Computed values

Task: estimate the r²SCAN result for the (10-12) surface of PbAs2O6 (space group P-31m).
Answer: surface energy σ 0.6 J m⁻²

Q: What does r2SCAN+rVV10 give for a B3AsP2(13-3) slab (space group Cc, monoclinic)?
A: The surface energy σ is 2.1 J m⁻².